Calculated properties

We ran r²SCAN on Ti4GeC2S (Amm2, No. 38) and found that its lattice constant a is 12.08 Å, its lattice constant b is 3.142 Å, its lattice constant c is 5.450 Å, its density is 5.139 g/cm³, its mean distance to the nearest neighbour is 2.258 Å and its mean distance from Ge to its 6 nearest neighbours is 2.749 Å.

We ran r²SCAN on a Ni-for-Pt substitution in Nb2Mn3Pt (P6_3/mmc, No. 194) (1 in 6) and found that its lattice constant a is 4.771 Å, its lattice constant c is 8.267 Å, its mean distance from the doped site to its 12 nearest neighbours is 2.630 Å and its change in volume per atom is -0.990 %.

We ran r2SCAN+rVV10 on Ir substituting for Ge in Ge2As2Te5 (P-3m1) (1 in 8) and found that its lattice constant a is 4.096 Å, its lattice constant c is 16.71 Å, its mean distance from the doped site to its 6 nearest neighbours is 2.698 Å and its change in volume per atom is -1.555 %.

We ran r²SCAN on Cd substituting for Zn in CuZnRhO4 (Imma) (1 in 4) and found that its lattice constant a is 5.735 Å, its lattice constant b is 6.068 Å, its lattice constant c is 8.950 Å, its mean distance from the doped site to its 4 nearest neighbours is 2.148 Å and its change in volume per atom is 2.780 %.

We ran r²SCAN on Hg substituting for Ag in YbAgSe2 (P212121) (1 in 8) and found that its lattice constant a is 4.245 Å, its lattice constant b is 6.726 Å, its lattice constant c is 13.78 Å, its mean distance from the doped site to its 4 nearest neighbours is 2.712 Å and its change in volume per atom is 0.827 %.

We ran r²SCAN on ZrPt5As (P4/mmm) and found that its lattice constant a is 4.026 Å and its lattice constant c is 7.187 Å.

When a (010)-oriented film of TaPt2Si3 (about 9 Å thick (on the ordered crystal's own axes)) is calculated with PBEsol, the lattice constant a is 3.560 Å, the lattice constant b is 5.476 Å, the mean distance to the nearest neighbour is 2.435 Å and the height between the outermost atoms is 7.760 Å.

When a Si-for-As substitution in LiFeAs2O7 (C2, No. 5) (1 in 6) is calculated with PBEsol, the lattice constant a is 6.655 Å, the lattice constant b is 8.187 Å, the lattice constant c is 4.743 Å, the mean distance from the doped site to its 4 nearest neighbours is 1.641 Å and the change in volume per atom is -3.169 %.

When a Ta-for-Zr substitution (next to 4 Al, 4 Pd and 4 Zr) in Zr3Pd2Al (P4/mmm, No. 123) (1 in 12) is calculated with r²SCAN, the lattice constant a is 3.046 Å, the lattice constant c is 11.83 Å, the mean distance from the doped site to its 12 nearest neighbours is 2.933 Å and the change in volume per atom is -1.405 %.

When Cu2CdTiSe2Te2 (Fmm2, No. 42) is calculated with r²SCAN, the lattice constant a is 8.454 Å, the lattice constant b is 8.418 Å, the lattice constant c is 11.70 Å, the density is 5.590 g/cm³, the mean distance to the nearest neighbour is 2.501 Å and the mean distance from Ti to its 4 nearest neighbours is 2.528 Å.

When Li2NbVS4 (Amm2, No. 38) is calculated with r²SCAN, the lattice constant a is 12.74 Å, the lattice constant b is 3.312 Å, the lattice constant c is 5.734 Å, the density is 3.926 g/cm³, the mean distance to the nearest neighbour is 2.463 Å and the mean distance from Nb to its 6 nearest neighbours is 2.485 Å.

We ran r²SCAN on Y5Co2Cu (Fmmm, No. 69) and found that its lattice constant a is 10.32 Å, its lattice constant b is 10.32 Å and its lattice constant c is 13.86 Å.

When a Hf-for-Ta substitution in TaPdCu4 (F-43m, No. 216) (1 in 4) is calculated with r²SCAN, the lattice constant a is 6.768 Å, the mean distance from the doped site to its 16 nearest neighbours is 2.858 Å and the change in volume per atom is 0.973 %.

We ran r²SCAN on a Ta-for-Hf substitution in Mg2HfZrRh4 (P4/mmm, No. 123) (1 in 4) and found that its lattice constant a is 4.478 Å, its lattice constant c is 6.343 Å, its mean distance from the doped site to its 8 nearest neighbours is 2.691 Å and its change in volume per atom is -0.495 %.

We ran r²SCAN on a Ta-for-Nb substitution in Nb3Ru (Pm-3n, No. 223) (1 in 24) and found that its lattice constant a is 5.142 Å, its mean distance from the doped site to its 14 nearest neighbours is 2.984 Å and its change in volume per atom is -0.017 %.

When substitutional Te (site 2 of 3) in open-framework Si (Si24) (Cmcm, No. 63) (1 in 36) is calculated with PBEsol, the lattice constant a is 3.887 Å, the lattice constant b is 10.74 Å, the lattice constant c is 12.61 Å, the mean distance from the doped site to its 4 nearest neighbours is 2.665 Å and the change in volume per atom is 1.598 %.

We ran r²SCAN on Ti4AuC2Sb (P-6m2) and found that its lattice constant a is 3.147 Å and its lattice constant c is 13.40 Å.

When MgCd5S4Te2 (Cm, No. 8) is calculated with r²SCAN, the lattice constant a is 15.88 Å, the lattice constant b is 4.307 Å and the lattice constant c is 10.19 Å.

We ran HSE06 on SrAs2O6 (P63/mcm) and found that its lattice constant a is 4.854 Å, its lattice constant c is 10.93 Å, its density is 4.967 g/cm³, its mean distance to the nearest neighbour is 1.906 Å and its shortest distance between two atoms is 1.829 Å.

We ran r²SCAN on Ga substituting for As in Ag3AsO4 (P-43n) (1 in 4) and found that its lattice constant a is 6.096 Å, its mean distance from the doped site to its 4 nearest neighbours is 1.851 Å and its change in volume per atom is -2.104 %.

We ran r²SCAN on Co substituting for Ni in BaNi2Ge (R-3m) (1 in 16) and found that its lattice constant a is 4.128 Å, its lattice constant c is 16.62 Å, its mean distance from the doped site to its 6 nearest neighbours is 2.426 Å and its change in volume per atom is -0.086 %.

When a F-for-O substitution in Ca4IrO6 (R-3c, No. 167) (1 in 24) is calculated with r²SCAN, the lattice constant a is 9.318 Å, the lattice constant c is 11.16 Å, the mean distance from the doped site to its nearest neighbour is 2.140 Å and the change in volume per atom is 0.271 %.

When ScAlN2 (P3m1, No. 156) is calculated with r²SCAN, the lattice constant a is 3.305 Å, the lattice constant c is 10.47 Å, the density is 3.351 g/cm³, the mean distance to the nearest neighbour is 1.953 Å and the shortest distance between two atoms is 1.876 Å.

When a Ru-for-Si substitution (site 1 of 3) in HP2-SiS2 (P2_1/c, No. 14) (1 in 12) is calculated with HSE06, the lattice constant a is 7.461 Å, the lattice constant b is 7.566 Å, the lattice constant c is 15.42 Å, the mean distance from the doped site to its 4 nearest neighbours is 2.211 Å and the change in volume per atom is 1.812 %.